Calculated properties

MgBe2As2 (P-3m1) by r²SCAN → rms displacement at 298 K (Mg, c) 0.105 Å, rms displacement at 298 K (Mg, perpendicular to c) 0.110 Å, rms displacement at 298 K (Be, c) 0.106 Å, rms displacement at 298 K (Be, perpendicular to c) 0.096 Å, rms displacement at 298 K (As, c) 0.081 Å, rms displacement at 298 K (As, perpendicular to c) 0.079 Å
monoclinic Al1 Cu1 S1 Te1 (Cc, No. 9) by r²SCAN → rms displacement at 298 K (Te, a) 0.090 Å, rms displacement at 298 K (Te, b) 0.092 Å, rms displacement at 298 K (Te, c) 0.095 Å, rms displacement at 298 K (S, a) 0.092 Å, rms displacement at 298 K (S, b) 0.094 Å, rms displacement at 298 K (S, c) 0.089 Å
Mg(VO)2(PO4)2 (C2/m) by r2SCAN+U → rms displacement at 298 K (P, a) 0.067 Å, rms displacement at 298 K (P, b) 0.068 Å, rms displacement at 298 K (P, c) 0.058 Å, rms displacement at 298 K (O, a) 0.085 Å, rms displacement at 298 K (O, b) 0.097 Å, rms displacement at 298 K (O, c) 0.087 Å
Ca3PbH2 (Cmcm) by r²SCAN → rms displacement at 298 K (H, a) 0.153 Å, rms displacement at 298 K (H, b) 0.159 Å, rms displacement at 298 K (H, c) 0.150 Å